Computed values

RhWTaTi (space group F-43m) / HSE06 (remark: doubtful: it includes the strain energy of another functional's geometry) / formation energy from the elements -0.46 eV atom⁻¹
CrMgSr2O6 (space group I4/m) / r2SCAN / modulus of rigidity (Hill average) 76.94 GPa / Young's modulus (Voigt–Reuss–Hill average) 196.6 GPa / Poisson's ratio (Hill) 0.278 / longitudinal sound velocity vl (polycrystalline) 7.053 km/s / S-wave velocity of the polycrystalline material 3.912 km/s
RuW2Ta3 (space group P4/mmm) / TPSS / cell volume per atom 16.4 Å³ per atom
In4NP2As (space group Cm) / MACE-MPA-0 (machine-learned potential) / formation energy from the elements -0.09 eV atom⁻¹